1. ZrTaNb in #74: r²SCAN unscreened Drude plasma energy 3.93 eV, smallest eigenvalue of the unscreened plasma frequency tensor 3.42 eV, lowest plasmon energy ħω_pl 18.65 eV, opaque-surface solar absorptance α_sol 36 %, daylight transmission at 10 nm thickness 13 %, energy width ΔE of the hyperbolic window 0.00 eV